{"compound": "Sr2CaRuO6", "space_group": "I4/m", "system": "-1.6% biaxial strain in the (001) plane", "method": "PBEsol+DMFT", "largest lasting magnetic moment of any d shell in the paramagnetic regime [μ_B]": 1.438, "largest instantaneous d-electron local moment [μ_B]": 2.087}
{"compound": "HfNi2Si2", "space_group": "I4/mmm", "system": "-0.5% uniaxial strain along [110]", "method": "PBEsol+DMFT", "largest lasting magnetic moment of any d shell in the paramagnetic regime [μ_B]": 0.055, "largest instantaneous d-electron local moment [μ_B]": 0.963, "quasiparticle mass enhancement 1/Z": 1.138}
{"compound": "Mn3Sn2", "space_group": "Pnma", "system": "+3.6% shear strain between [100] and [010]", "method": "PBEsol+DMFT", "largest lasting magnetic moment of any d shell in the paramagnetic regime [μ_B]": 2.763, "largest instantaneous d-electron local moment [μ_B]": 3.114}
{"compound": "NbMo4Co", "space_group": "F-43m", "method": "PBEsol+DMFT", "remark": "not the ground state", "largest lasting magnetic moment of any d shell in the paramagnetic regime [μ_B]": 0.904, "largest instantaneous d-electron local moment [μ_B]": 1.756, "quasiparticle mass enhancement 1/Z": 1.458}
{"compound": "Cr2PdB2", "space_group": "Immm", "method": "PBEsol+DMFT", "remark": "not the ground state", "largest lasting magnetic moment of any d shell in the paramagnetic regime [μ_B]": 0.431, "largest instantaneous d-electron local moment [μ_B]": 2.053, "quasiparticle mass enhancement 1/Z": 1.425}
{"compound": "Mn2HfWO8", "space_group": "Cmmm", "method": "PBEsol+DMFT", "largest lasting magnetic moment of any d shell in the paramagnetic regime [μ_B]": 3.859, "largest instantaneous d-electron local moment [μ_B]": 3.944}
{"compound": "VOF", "space_group": "P41212", "method": "PBEsol+DMFT", "largest lasting magnetic moment of any d shell in the paramagnetic regime [μ_B]": 1.974, "largest instantaneous d-electron local moment [μ_B]": 2.151}
{"compound": "CuAs2O6", "space_group": "P-1", "system": "-1.6% uniaxial strain along [010]", "method": "PBEsol+DMFT", "largest lasting magnetic moment of any d shell in the paramagnetic regime [μ_B]": 0.842, "largest instantaneous d-electron local moment [μ_B]": 0.933}
{"compound": "Zr6RuTeSe", "space_group": "P-6", "method": "PBEsol+DMFT", "largest lasting magnetic moment of any d shell in the paramagnetic regime [μ_B]": 0.074, "largest instantaneous d-electron local moment [μ_B]": 1.517, "quasiparticle mass enhancement 1/Z": 1.012}
{"compound": "Cu5Co7", "space_group": "P3m1", "method": "PBEsol+DMFT", "largest lasting magnetic moment of any d shell in the paramagnetic regime [μ_B]": 0.925, "largest instantaneous d-electron local moment [μ_B]": 1.622, "quasiparticle mass enhancement 1/Z": 2.341}
{"compound": "ZrGa2-type TiAl2", "system": "+0.75% biaxial strain in the (100) plane", "method": "PBEsol+DMFT", "largest lasting magnetic moment of any d shell in the paramagnetic regime [μ_B]": 0.121, "largest instantaneous d-electron local moment [μ_B]": 1.650, "quasiparticle mass enhancement 1/Z": 1.154}
{"compound": "ZrNbW4Cr2N4", "space_group": "I4mm", "system": "-1.2% uniaxial strain along [001]", "method": "PBEsol+DMFT", "largest lasting magnetic moment of any d shell in the paramagnetic regime [μ_B]": 0.091, "largest instantaneous d-electron local moment [μ_B]": 1.808, "quasiparticle mass enhancement 1/Z": 1.051}
{"compound": "Sc3CoRh2Pt6", "space_group": "C2/m", "system": "-3.6% biaxial strain in the (001) plane", "method": "PBEsol+DMFT", "largest lasting magnetic moment of any d shell in the paramagnetic regime [μ_B]": 1.379, "largest instantaneous d-electron local moment [μ_B]": 1.774, "quasiparticle mass enhancement 1/Z": 1.968}
{"compound": "PtRh5Al6", "space_group": "Cmmm", "method": "PBEsol+DMFT", "largest lasting magnetic moment of any d shell in the paramagnetic regime [μ_B]": 0.071, "largest instantaneous d-electron local moment [μ_B]": 1.121, "quasiparticle mass enhancement 1/Z": 1.067}
{"compound": "Mn2V3AlS8", "space_group": "R-3m", "system": "on the lattice of Mn2Cr3AlS8", "method": "PBEsol+DMFT", "largest lasting magnetic moment of any d shell in the paramagnetic regime [μ_B]": 4.677, "largest instantaneous d-electron local moment [μ_B]": 4.715}
{"compound": "VMo2TaSe8", "space_group": "P3m1", "system": "on the lattice of VMo2TaS8", "method": "PBEsol+DMFT", "largest lasting magnetic moment of any d shell in the paramagnetic regime [μ_B]": 0.511, "largest instantaneous d-electron local moment [μ_B]": 1.858, "quasiparticle mass enhancement 1/Z": 1.244}
{"compound": "NbPt3", "space_group": "I4/mmm", "method": "PBEsol+DMFT", "largest lasting magnetic moment of any d shell in the paramagnetic regime [μ_B]": 0.109, "largest instantaneous d-electron local moment [μ_B]": 1.707, "quasiparticle mass enhancement 1/Z": 1.058}
{"compound": "CsRbNiC2", "space_group": "P-6m2", "system": "on the lattice of CsRbPtC2", "method": "PBEsol+DMFT", "largest lasting magnetic moment of any d shell in the paramagnetic regime [μ_B]": 0.000, "largest instantaneous d-electron local moment [μ_B]": 0.910}
{"compound": "Ba4Ni", "space_group": "Pm-3m", "method": "PBEsol+DMFT", "largest lasting magnetic moment of any d shell in the paramagnetic regime [μ_B]": 0.007, "largest instantaneous d-electron local moment [μ_B]": 0.823, "quasiparticle mass enhancement 1/Z": 1.012}
{"compound": "V3SeS", "space_group": "Cmcm", "method": "PBEsol+DMFT", "largest lasting magnetic moment of any d shell in the paramagnetic regime [μ_B]": 0.203, "largest instantaneous d-electron local moment [μ_B]": 1.875, "quasiparticle mass enhancement 1/Z": 1.282}
{"compound": "NiFe", "space_group": "Pm-3m", "method": "PBEsol+DMFT", "largest lasting magnetic moment of any d shell in the paramagnetic regime [μ_B]": 2.522, "largest instantaneous d-electron local moment [μ_B]": 2.733}
{"compound": "W2MoS4Te2", "space_group": "P3m1", "method": "PBEsol+DMFT", "largest lasting magnetic moment of any d shell in the paramagnetic regime [μ_B]": 0.055, "largest instantaneous d-electron local moment [μ_B]": 1.763, "quasiparticle mass enhancement 1/Z": 1.010}
{"compound": "VWFe", "space_group": "P4/nmm", "method": "PBEsol+DMFT", "largest lasting magnetic moment of any d shell in the paramagnetic regime [μ_B]": 1.227, "largest instantaneous d-electron local moment [μ_B]": 2.077, "quasiparticle mass enhancement 1/Z": 2.752}
{"compound": "FePt2Ni6", "space_group": "C2/m", "method": "PBEsol+DMFT", "largest lasting magnetic moment of any d shell in the paramagnetic regime [μ_B]": 2.643, "largest instantaneous d-electron local moment [μ_B]": 2.838}
{"compound": "Cr4BC", "space_group": "I422", "method": "PBEsol+DMFT", "largest lasting magnetic moment of any d shell in the paramagnetic regime [μ_B]": 0.221, "largest instantaneous d-electron local moment [μ_B]": 1.902, "quasiparticle mass enhancement 1/Z": 1.254}
{"compound": "Na2AlNiO4", "space_group": "P2/m", "method": "PBEsol+DMFT", "remark": "not the ground state", "largest lasting magnetic moment of any d shell in the paramagnetic regime [μ_B]": 0.964, "largest instantaneous d-electron local moment [μ_B]": 1.376, "quasiparticle mass enhancement 1/Z": 3.563}
{"compound": "CoIn2PbO6", "space_group": "R3", "method": "PBEsol+DMFT", "largest lasting magnetic moment of any d shell in the paramagnetic regime [μ_B]": 2.848, "largest instantaneous d-electron local moment [μ_B]": 2.879}
{"compound": "Ti2Ag3", "space_group": "I4/mmm", "system": "at 10 GPa", "method": "PBEsol+DMFT", "largest lasting magnetic moment of any d shell in the paramagnetic regime [μ_B]": 0.570, "largest instantaneous d-electron local moment [μ_B]": 1.763, "quasiparticle mass enhancement 1/Z": 1.519}
{"compound": "A15 Nb3Al", "system": "at 4.5 GPa", "method": "PBEsol+DMFT", "largest lasting magnetic moment of any d shell in the paramagnetic regime [μ_B]": 0.164, "largest instantaneous d-electron local moment [μ_B]": 1.740, "quasiparticle mass enhancement 1/Z": 1.129}
{"compound": "Ti2Co4AlCu", "space_group": "P4/mmm", "system": "at 10 GPa", "method": "PBEsol+DMFT", "largest lasting magnetic moment of any d shell in the paramagnetic regime [μ_B]": 0.090, "largest instantaneous d-electron local moment [μ_B]": 1.610, "quasiparticle mass enhancement 1/Z": 1.266}
{"compound": "Fe2Rh5Pd", "space_group": "I4/mmm", "method": "PBEsol+DMFT", "largest lasting magnetic moment of any d shell in the paramagnetic regime [μ_B]": 2.664, "largest instantaneous d-electron local moment [μ_B]": 2.893}
{"compound": "Fe4PtPd", "space_group": "F-43m", "system": "-1% uniaxial strain along [001]", "method": "PBEsol+DMFT", "largest lasting magnetic moment of any d shell in the paramagnetic regime [μ_B]": 1.989, "largest instantaneous d-electron local moment [μ_B]": 2.449}